Ru(0001), with a quarter layer of O in hcp hollows (2×2), surface O atom (bonded to 3 Ru, and to Si of the adsorbate; 0.4 Å above the adsorbate-free surface's top heavy atom) beside the adsorbed product of the step SiMe3(NMe2) → SiMe3* + NMe2*, coverage 0.99 per nm²
functional: r²SCAN+rVV10
remark: the product may have lower forms
length of the shortest oxygen–ruthenium bond: 2.15 angstrom
maximum O–Ru bond length: 2.20 angstrom
surface–adsorbate O–Si bond length: 1.68 angstrom